Computed values

Sc2Pt2SnTe in P-4m2 by optB86b-vdW => V/N 22 Å3/atom